Simulation summary

At the DFT-PBEsol level, Ta substituting for Si at the Σ5 (310)[001] symmetric tilt grain boundary in fluorite NiSi2 (one solute atom per 0.92 nm²) (remark: not checked against measurements; the solute relaxes over 1 Å off that site) shows a segregation energy from its most stable form, off the lattice sites beside an empty Si site, in bulk NiSi2 (negative if bound) (most stable site) of -1.16 eV.